DFT results

When Nb2SC MAX phase (space group P63/mmc) is calculated with r2SCAN, the DOS near E_F (about ±0.2 eV) is 0.424 states/eV per atom.
We ran r2SCAN+SOC on an ordered In0.6Al0.4P(010) slab (space group C2/m) (5.6 Å film) and found that its DOS near E_F (about ±0.2 eV) is 0.444 states/eV per atom.
When a LaPd2Au(001) slab (space group Pmma) (13.7 Å film) is calculated with vdW-DF, the DOS near E_F (about ±0.2 eV) is 0.416 states/eV per atom.
When Mn5Ge (space group Cmmm) is calculated with optB86b-vdW+SOC, the DOS near E_F (about ±0.2 eV) is 1.126 states/eV per atom, the largest local spin magnetic moment μ_spin is 2.423 Bohr magnetons and the magnitude of the largest atomic orbital magnetic moment is 0.011 Bohr magnetons.
We ran MVS on a HfTiNbPd(110) slab (space group P4mm) (6.9 Å film) and found that its DOS near E_F (about ±0.2 eV) is 1.238 states/eV per atom.
When a (11-20)-oriented surface of kotulskite (palladium monotelluride) (space group P63/mmc) (10.4 Å film) is calculated with r2SCAN, the DOS near E_F (about ±0.2 eV) is 0.561 states/eV per atom.
We ran WC on a Rb2RuCl5Br(100) slab (space group I4mm) (10.6 Å film) and found that its DOS near E_F (about ±0.2 eV) is 0.739 states/eV per atom, its degree of spin polarisation around E_F is -99.99 % and its largest local spin magnetic moment μ_spin is 1.447 Bohr magnetons.
When a TaMn5Al4(101) slab (space group P4/mmm) (11.7 Å film) is calculated with HSE06, the DOS near E_F (about ±0.2 eV) is 0.298 states/eV per atom, the degree of spin polarisation around E_F is -2.68 % and the largest local spin magnetic moment μ_spin is 4.233 Bohr magnetons.
We ran r2SCAN on an Y5SnS4(110) slab (space group I4/m) (12.5 Å film) and found that its DOS near E_F (about ±0.2 eV) is 0.410 states/eV per atom.
When a Ti3Co5Al2(110) slab (space group P4/mmm) (8.2 Å film) is calculated with r2SCAN (remark: doubtful), the DOS near E_F (about ±0.2 eV) is 0.515 states/eV per atom, the degree of spin polarisation around E_F is 11.74 % and the largest local spin magnetic moment μ_spin is 1.333 Bohr magnetons.
We ran vdW-DF-cx on a Sc5ZrP6(010) slab (space group C2/m) (5.6 Å film) and found that its DOS near E_F (about ±0.2 eV) is 0.491 states/eV per atom.
We ran HSE06 on RhCoPt2 (space group R-3m) and found that its DOS near E_F (about ±0.2 eV) is 0.582 states/eV per atom and its largest local spin magnetic moment μ_spin is 2.307 Bohr magnetons.